Compound  Space group  Case  Theory  Remark  Result
TiSi2 (titanium disilicide)  Cmcm, No. 63  Cr impurity, rich limits from the elemental reference phases or the onset of spontaneous vacancy formation, neglecting secondary compound phases  PBEsol on r2SCAN geometries  the same calculation in r2SCAN missed its lab check; this route is in doubt  equilibrium activation energy of diffusion by Ti vacancies, from its most stable site (Ti-rich) 9.01 eV; equilibrium activation energy of diffusion by Ti vacancies, from its most stable site (Si-rich) 5.44 eV
hydroxylated α-quartz SiO2(10-10) with 7.6 vicinal silanols nm⁻²  -  etch step (*O)SiF3 + HF(g) → *OH + SiF4(g) (HF breaking the last Si-O back bond; once the site has reacted with 2 HF), cell area 1.31 nm²  HSE06-D3(BJ)//r2SCAN+rVV10 with a CCSD(T) cluster correction  r2SCAN+rVV10 missed its lab check on barriers  activation barrier (from the adsorbed state) 1.48 eV; transition-state energy (relative to the separated reactants) 0.92 eV; reverse barrier (from the adsorbed products) 1.41 eV
InAl3P4  P-43m  Ni on In's site, an ordered alloy  r²SCAN  this charge state isn't settled  Bader charge of the Ni atom (defect charge +1) 0.39 e
alpha-aluminum(III) oxide  -  calcium-for-aluminum substitution paired with a calcium-for-aluminum substitution (Ca_Al–Ca_Al), q = -1, S = 1/2, approximately C1 symmetry  r2SCAN on HSE06 geometries  -  net spin on all the Al atoms -0.01 electrons; net spin on all the Ca atoms 0.01 electrons; net spin on all the O atoms 1.00 electrons
the reaction CH3CH(CH3)OH* → CH3C(CH3)OH* + H* on Ru(0001) precovered with 11.8 F per nm²  -  1.02 nm² cell  harmonic transition-state theory on optB88-vdW//rev-vdW-DF2  the same calculation in rev-vdW-DF2 missed its lab check on clean surfaces' barriers; the barrier may be too high, as the path starts above the reactants' lowest state; the barrier may be too low, as DFT didn't follow the whole path; any barrier to entering the layer is left out; may be too fast, as any rise to the separated fragments isn't counted  log10 of the reaction probability per collision from the gas (300 °C, if the layer doesn't block it) -1.7
zinc-blende boron nitride  -  substitutional Cu on the B site, charge -1, 1 unpaired electron, no free-carrier scattering, 1e20 defects/cm³, 300 K, relaxation-time approximation  HSE06 (partly with r2SCAN force constants) + T-matrix and Boltzmann transport  the same calculation in r2SCAN missed its lab check on dopants that give free carriers; the defect's scattering is probably a little low; leaves out scattering by the defect's spin or reorientation; rough, as its electronic state depends on the k-points; the force constants are rough  phonon frequency (below which 50% of the heat is carried) 9.9 THz; phonon mean free path (below which 50% of the heat is carried) 63 nm
2H-molybdenum(IV) telluride  -  palladium-for-molybdenum substitution (Pd_Mo)  r2SCAN+rVV10 with HSE06 band edges  such peaks were too low in GaN  emission peak if radiative (electron capture at charge +1) 0.53 eV
ordered Hf0.5Zr0.5O2  Pc, No. 7  strontium-for-hafnium substitution paired with an yttrium-for-hafnium substitution (Sr_Hf–Y_Hf), polar orthorhombic phase, Hf and Zr in alternate (001) planes, charge 0, spin 1/2, about C1 symmetry, nucleus: Sr with 8 O at 2.34 to 2.86 Å, part of the defect, 2.45 Å from the atom with the most spin  DD-PBE0 on HSE06 geometries  a lower, rearranged state exists  quadrupole coupling eQVzz/h of ⁸⁷Sr -85.0 MHz; net spin on the atom (in its Voronoi cell) 0.000 electrons
CH3CH(CH3)OH* dissociation to CH3C(CH3)OH* and H* on the Rh(111) surface at a Cp precoverage of 1.9 nm⁻²  -  supercell area of 1.57 nm²  r2SCAN+rVV10//rev-vdW-DF2  the same calculation in rev-vdW-DF2 missed its lab check on clean surfaces' barriers; the slab's lower magnetic state isn't used  activation barrier from the adsorbed reactant 0.79 eV
process SbCl2(NiPr2)(g) + e⁻ → SbCl2(g) + NiPr2⁺(g, rearranged) + 2e⁻  -  -  B2GP-PLYP-D3(BJ)//ωB97X-D3(BJ)  not checked against measurements  thermochemical threshold energy at 0 K 7.06 eV
GaP (F-43m) with 6.25% of the P atoms replaced by C (1.5×10²¹ cm⁻³)  -  neutral dopants on a regular lattice, r2SCAN cell of the dopant-free crystal, SOC off  HSE06 on r2SCAN geometries  not checked against measurements  Fermi level below the valence band edge (undoped host with as many holes in jellium) 0.346 eV
elementary step H2O2_ad → 2 OH_ad on Mo(110) with an O precoverage of 10.7 × 10¹⁴ atoms/cm²  -  supercell area of 1.12 nm²  rev-vdW-DF2  this method missed its lab check on clean surfaces' barriers; the layer has a lower arrangement that the search missed; no saddle, as the path falls straight to the products; the top lies below the separated reactants or products  energy of the proposed path's top above the separately adsorbed products 5.13 eV